Calculated properties

We ran PBEsol on r²SCAN geometries on Be impurity in dinickel silicide (Pnma, No. 62) (rich limits set by the pure elements or spontaneous vacancies, ignoring other compounds) (remark: the same calculation in r2SCAN missed its lab check) and found that its equilibrium activation energy Q for diffusion via Ni vacancies in the Ni-rich limit, measured from its lowest-energy site is 4.55 eV and its equilibrium activation energy Q for diffusion via Ni vacancies in the Si-rich limit, measured from its lowest-energy site is 1.51 eV.

When dissolved Ge in Ni2Al3 (P-3m1) (rich limits set by the pure elements or spontaneous vacancies, ignoring other compounds) is calculated with PBEsol on r²SCAN geometries (remark: the same calculation in r2SCAN missed its lab check; this route is in doubt), the equilibrium activation energy Q for diffusion via Ni vacancies in the Ni-rich limit, measured from its lowest-energy site is 7.27 eV, the equilibrium activation energy Q for diffusion via Al vacancies in the Ni-rich limit, measured from its lowest-energy site is 2.64 eV, the equilibrium activation energy Q for diffusion via Ni vacancies in the Al-rich limit, measured from its lowest-energy site is 3.13 eV and the equilibrium activation energy Q for diffusion via Al vacancies in the Al-rich limit, measured from its lowest-energy site is 3.67 eV.

We ran PBEsol on r²SCAN geometries on Sc impurity in nickel monosilicide (Pnma, No. 62) (rich limits set by the pure elements or spontaneous vacancies, ignoring other compounds) (remark: the same calculation in r2SCAN missed its lab check; this route is in doubt) and found that its equilibrium activation energy Q for diffusion via Ni vacancies in the Ni-rich limit, measured from its lowest-energy site is 6.52 eV and its equilibrium activation energy Q for diffusion via Ni vacancies in the Si-rich limit, measured from its lowest-energy site is 2.98 eV.